Formula & Case & Method & Remark & Result \\
\hline
(0001) face of beta-Si$_3$N$_4$ bearing 6.0 NH$_2$ and 6.0 NH species per square nanometre & surface N atom (bonded to H and Si, and to Hf of the adsorbate; accepting an H bond from N; 0.1 Å above the adsorbate-free surface's top heavy atom) beside the adsorbed product of the step N-Hf(NMe2)3* + N2H4 → N-Hf(NMe2)2(NHNH2)* + HNMe2 (earlier: Hf(NMe2)4 binds at N-H and loses NMe2 as HNMe2), surface coverage 0.67 nm⁻² & r2SCAN+rVV10 & the product may have lower forms & N-H bond distance 1.01 angstrom; N-Si bond distance 1.70 angstrom; distance from surface N to the bonded Hf atom of the adsorbate 2.11 angstrom; H-to-acceptor distance in the hydrogen bond received from nitrogen 2.30 angstrom \\
α-cristobalite SiO2(101) with 4.9 single silanols per nm² & N atom (in C16H41N4Nb; bonded to H, 2 C and Nb; donating an H bond to O; N-C 1.49 Å, N-Nb 2.38 Å) of reacted Nb(NtBu)(NEt2)3 (turned into C16H41N4Nb (with H2 from the slab, on O)), coverage 0.61 per nm² & r2SCAN+rVV10 & other products may be lower & N-H bond distance 1.02 angstrom; H···O distance of the donated hydrogen bond 2.27 angstrom; vertical distance above the highest heavy atom of the adsorbate-free surface 1.5 angstrom \\
clean Ru(0001) & N atom (in NH; bonded to H, and to 3 Ru of the surface) of the adsorbed product of the step NH2* → NH* + H* (earlier: NH2 is adsorbed alone), surface coverage 0.99 nm⁻² & r2SCAN+rVV10 & the product may have lower forms & N-H bond distance 1.02 angstrom; length of the shortest bond from nitrogen to surface ruthenium 2.00 angstrom; length of the longest bond from nitrogen to surface ruthenium 2.01 angstrom; vertical distance above the highest heavy atom of the adsorbate-free surface 1.2 angstrom \\